{"formula": "Cu3Si", "sg": "P63/mmc", "xc": "r2SCAN", "product of λ and the phonons' mean square energy in r2SCAN, with any correction for spin-orbit coupling [meV²]": 166, "logarithmic mean energy of the phonons that couple in r2SCAN, with any correction for spin-orbit coupling [meV]": 19.8}
{"formula": "Sc4As3S", "sg": "Cmmm", "xc": "r2SCAN", "product of λ and the phonons' mean square energy in r2SCAN, with any correction for spin-orbit coupling [meV²]": 134, "logarithmic mean energy of the phonons that couple in r2SCAN, with any correction for spin-orbit coupling [meV]": 25.0}